Computed values

BiMg2InO6 (No. 146) by DFT-r2SCAN → modulus of rigidity 79 GPa, tensile modulus 200 GPa